Computed values

## gaseous [BH2Br]2
PBE0-D3(BJ) results
shortest B-H distance (centre to ligand): 1.186 Å
longest B-H distance (centre to ligand): 1.321 Å
B-Br distance (centre to ligand): 1.922 Å
intrinsic atomic orbital charge on the central B: -0.19 e
Bader charge on the central B: 1.77 e
distance between the two central atoms: 1.756 Å

## reduced-density amorphous InGaZnO₄ (ρ = 5.24 g cm⁻³), In atom (neighbours O at 2.06, 2.10, 2.13, 2.16 and 2.33 Å; nearest metal Zn at 2.98 Å; 4.39 Å from the defect) at an O vacancy holding one H (charge 0; as H on metal; the missing O was bonded to 1 In, 1 Ga and 1 Zn; nearest metals Ga at 1.7 Å, Zn at 1.9 Å, Zn at 2.9 Å, In at 3.1 Å and In at 3.6 Å)
LAK on r2SCAN geometries results
remark: a learned potential made the glass; it may ionize in a larger cell
net s spin on the atom (in its PAW sphere): 0.010 electrons
net p spin on the atom (in its PAW sphere): 0.002 electrons
net d spin on the atom (in its PAW sphere): 0.000 electrons

## amorphous HfO₂ with 6.7 OH per 100 Å² of surface, reaction O-H* + Ru(EtCp)2 → O-Ru(EtCp)* + EtCpH (Ru(EtCp)2 = bis(ethylcyclopentadienyl)ruthenium) at a full inhibitor layer of ethanol (bound by EtOH + OH* → C2H5O* + H2O; 5.9 per nm²), 1.19 nm² periodic slab, gas held at 10 Pa
transition-state theory on HSE06-D3(BJ)//r2SCAN+rVV10 results
remark: not checked against measurements; from a constrained structure, not a true saddle; one patch of a glass that a learned potential made; the final products' energy is unknown; with estimated vibrations
log10 of the net rate per site in s⁻¹, ignoring competing reactions (150 °C): -78.4
log10 of the net rate per site in s⁻¹, ignoring competing reactions (250 °C): -63.8
log10 of the net rate per site in s⁻¹, ignoring competing reactions (350 °C): -53.8

## WC-type tantalum nitride, Co substituting for Ta (Co_Ta)
r2SCAN meta-GGA results
remark: not checked against measurements
relaxation volume: -2.4 Å³
local moment on the solute: 1.4 μB
change in the total moment from the defect: 0.5 μB
slope of the formation energy with tensile biaxial strain in the (001) plane: 31 meV/%
slope of the formation energy with tensile strain under uniaxial stress along [100]: 11 meV/%

## amorphous Al₂O₃ with 7.2 OH per 100 Å² of surface, reaction C5HF6O2* + H* → Hhfac at a full inhibitor layer of hexafluoroacetylacetone (enol) (bound by Hhfac + OH* → C5HO2F6* + H2O; 2.7 per nm²), in-plane cell area 1.11 nm²
r2SCAN+rVV10 results
remark: one patch of a glass that a learned potential made; the slab has a lower form
H-O distance at the transition state (a bond that the reaction forms): 1.07 Å
O-H distance at the transition state (a bond that the reaction breaks): 1.49 Å
O-Al distance at the transition state (a bond that the reaction breaks): 2.24 Å
lower bound on the transition state's imaginary frequency: 431 cm-1
zero-point correction to the activation barrier: -0.11 eV

## HfF4(100), reaction Hf* + 4 F* + CH3COOH(g) → Hf vacancy + HfF3(CH3COO)(g) + HF(g) at a top Hf atom (originally bonded to 6 F), 1.52 nm² cell
rev-vdW-DF2//r2SCAN+rVV10 results
remark: r2SCAN+rVV10 missed its lab check on which materials etch
overall reaction energy per atom removed: 2.82 eV

## thermal Mo ALD on Mo(110) with Mo((CH₃)₃CN)2(N(CH₃)₂)2 as the precursor and then N₂O as the co-reactant, doses: 10 Pa for 2 s then 100 Pa for 10 s, with 5 s purges
a mean-field microkinetic model on RPBE//rev-vdW-DF2 (worse than guessing on published processes) results
remark: this model missed its lab check; the model has no sink for the precursor's carbon, so any that stays limits growth; saturation is unsure, as dense layers rebuild the surface; no growth of Mo, with solid Mo4O11 favoured; that may be false, as this functional puts deposition too far uphill
net Mo growth per cycle (100 °C): 0.00 atoms/nm²
net Mo growth per cycle (200 °C): 0.00 atoms/nm²
net Mo growth per cycle (300 °C): 0.00 atoms/nm²
net Mo growth per cycle (400 °C): 0.00 atoms/nm²

## zinc-blende gallium phosphide in F4̄3m, interstitial F diffusion, path: the lowest for long-range travel, charge -1
r2SCAN meta-GGA results
remark: not checked against measurements
migration barrier at a hydrostatic volume change of -1.5%: 1.111 eV
migration barrier at a hydrostatic volume change of +1.5%: 1.107 eV
migration barrier at -2% biaxial strain in the (001) plane in the most favourable orientation: 1.067 eV
migration barrier at +2% biaxial strain in the (001) plane in the most favourable orientation: 1.046 eV
migration barrier at -1% strain under uniaxial stress along [110] in the most favourable orientation: 1.077 eV
migration barrier at +1% strain under uniaxial stress along [110] in the most favourable orientation: 1.063 eV

## monoclinic ZrO2 in P21/c, Cl on O's site, charge +2, spin 1/2, on the O site with 3 Zr at a mean 2.09 Å, about C1 symmetry, nucleus: Zr with 6 O at 2.02 to 2.33 Å and 1 Cl at 2.45 Å, 2.33 Å from the atom with the most spin
DD-PBE0 on HSE06 geometries results
remark: this charge is never the stable one
net spin on the atom (in its Voronoi cell): -0.004 electrons

## scission of the Si-N bond of Si(NH₂)₂(OH)-NHSiH₃ (a Si3N4 model cluster) by H₂F₃⁻ in aqueous solution, 3 additional explicit H₂O, etchant at 1 mol L⁻¹, associative reaction path
ωB97M-V/SMD//B3LYP-D4 results
remark: this method missed its lab check; probably overstates the barrier, as another protonated group would leave first; ωB97M-V's Si-N barriers are far below those from measured etch rates
gas-phase electronic part of the Gibbs energy barrier at 25 °C: 80.4 kJ/mol
continuum solvation part of the Gibbs energy barrier at 25 °C: -26.5 kJ/mol
zero-point part of the Gibbs energy barrier at 25 °C: -11.3 kJ/mol
thermal enthalpy part of the Gibbs energy barrier at 25 °C: -2.0 kJ/mol
entropic (-TΔS) part of the Gibbs energy barrier at 25 °C: 4.9 kJ/mol

## the gas-phase reaction SiH3(OEt) → SiH2 + EtOH
ωB97M(2)//PBE0-D3(BJ) results
remark: not checked against measurements
activation enthalpy at 298 K (one step): 320.0 kJ/mol

## carbon at the Σ5 [001](210) symmetrical tilt grain boundary in fcc rhodium, interstitially segregated, 3.1 solute atoms per square nanometre
r2SCAN meta-GGA results
shortest C-Rh distance: 2.00 Å
Bader charge of the C solute: -0.58 e
expansion normal to the boundary, relative to the clean one: 0.15 Å